First-principles data

zircon-type HfSiO4, La-La pair (LaHf–LaHf), charge -1, spin 1/2, about C2h symmetry, nucleus: O with 1 Si at 1.60 Å, 1 Hf at 2.09 Å and 1 La at 2.50 Å, 2.47 Å from the atom with the most spin, mean of 2 alike by PBEsol on HSE06 geometries (remark: the sign means little, as η is near 1) => quadrupole coupling eQVzz/h of ¹⁷O 2.66 MHz
amorphous phase of In-Ga-Zn-O with 1:4:1 cation stoichiometry, Ga atom (bonded to 4 O; 3.79 Å from the defect) at interstitial H (charge -1; as H on metal; nearest metals In at 1.8 Å, In at 3.0 Å, Ga at 3.1 Å, Ga at 3.2 Å and Ga at 3.2 Å) by HSE06 on r2SCAN geometries (remark: such values missed their lab check; a learned potential made the glass; usually not the lowest form at this charge; includes a lasting rearrangement of the glass; the sign means little, as η is near 1) => quadrupole coupling C_Q of ⁷¹Ga -20.0 MHz
monoclinic ZrO2 in P2_1/c, Sc-Sc pair (ScZr–ScZr), charge -1, spin 1/2, about C1 symmetry, nucleus: Zr with 7 O at 2.05 to 2.24 Å, 2.24 Å from the atom with the most spin by HSE (remark: this charge is never the stable one; the isotropic part is numerically unsure by about 3 MHz; the isotropic part lacks core polarization) => principal ⁹¹Zr hyperfine value (smallest in size) 8.74 MHz, principal ⁹¹Zr hyperfine value (middle in size) 9.38 MHz, principal ⁹¹Zr hyperfine value (largest in size) 10.7 MHz
an extra O atom in amorphous TiB2, in one cell, at the most stable site, with nearby atoms Ti 1.92, Ti 1.96, Ti 1.99, Ti 2.12 Å away by r²SCAN (remark: a learned potential made the glass) => Bader charge of O -1.31 e, rough partial volume of O 5.4 Å³, largest displacement of a host atom (one of Ti) 0.19 Å